Calculated properties

Formula; Symmetry; Case; Theory; Result; observed
In2GaP2As; P3m1; on the lattice of In2GaP2Sb; DFT-PBEsol; "G_Hill 33.02 GPa; Young's modulus (Voigt–Reuss–Hill average) 80.09 GPa; C11 95.14 GPa; C12 24.72 GPa; C13 18.65 GPa; C33 103.7 GPa"; -
rhombohedral germanium selenide; -; -; rev-vdW-DF2; "G_Hill 28.89 GPa; Young's modulus (Voigt–Reuss–Hill average) 70.54 GPa; energy relative to the rock-salt phase -13.67 meV/atom; Poisson's ratio (Voigt–Reuss–Hill average) 0.221"; -
Ba2SnNbO6; P4/mmm; -; SevenNet-l3i5 (machine-learned potential); "G_Hill 72.73 GPa; Young's modulus (Voigt–Reuss–Hill average) 179.9 GPa; C11 211.3 GPa; C12 71.32 GPa; C13 54.23 GPa; C33 242.6 GPa"; -
ScAlO3 (scandium aluminate); R32; -; DFT-r2SCAN; "G_Hill 112.2 GPa; Young's modulus (Voigt–Reuss–Hill average) 287.3 GPa; C11 394.7 GPa; C12 165.7 GPa; C13 129.9 GPa"; ScAlO3 (perovskite, Pnma): shear modulus 140 GPa (isotropic aggregate)